First-principles data

We ran N12 on BaSr4Nb4O15 (P3m1) (remark: doubtful: it includes the strain energy of another functional's geometry) and found that its mixing energy relative to Ba5Nb4O15 and Sr5Nb4O15 in the P-3m1 structure is -1.047 meV atom⁻¹.